{"compound": "BaNdO(BO3)", "space_group": "Amm2", "method": "r²SCAN", "ε_s": 19.0}
{"compound": "OsSbTe", "space_group": "P2_1/c", "method": "r²SCAN+rVV10", "ε_s": 26.1}
{"compound": "RbY(TeO3)2", "space_group": "Pnma", "method": "r²SCAN", "ε_s": 8.9}
{"compound": "SbI3", "space_group": "C2/m", "method": "r²SCAN+rVV10", "ε_s": 33.8, "expt.": "SbI3 (R-3): static permittivity = 9.1 (at 375 MHz)"}
{"compound": "CuSbS2", "space_group": "Cmc2_1", "method": "r²SCAN", "ε_s": 15.1, "expt.": "CuSbS2 (Pnma): static permittivity = 100 (295 K, at 10 GHz, along chain axis)"}
{"compound": "NaCuO", "space_group": "I4/mmm", "method": "r²SCAN+rVV10", "ε_s": 6.3}
{"compound": "Li2HgO2", "space_group": "I4/mmm", "method": "r²SCAN+D4", "ε_s": 15.8}
{"compound": "ordered Rb0.5Li0.5F", "space_group": "I-42d", "method": "r²SCAN", "ε_s": 7.2}
{"compound": "ZnSe2S", "space_group": "Ama2", "method": "r²SCAN", "ε_s": 9.5}
{"compound": "Zr2MoO6F2", "space_group": "Cmm2", "method": "r²SCAN+rVV10", "ε_s": 23.5}
{"compound": "In(SH)S", "space_group": "Pmn2_1", "method": "r²SCAN", "ε_s": 19.0}
{"compound": "NaInS2", "space_group": "R-3m", "method": "r²SCAN", "ε_s": 13.7}
{"compound": "Pb2HgO2I2", "space_group": "C2/m", "method": "r²SCAN+rVV10", "ε_s": 22.4}
{"compound": "CsBF4", "space_group": "F-43m", "method": "DFT-LDA", "ε_s": 4.4}
{"compound": "Ca2PdTiO6", "space_group": "R3", "method": "r²SCAN", "ε_s": 15.2}
{"compound": "NaCoC4O4", "space_group": "P-43m", "method": "r²SCAN", "ε_s": 3.3}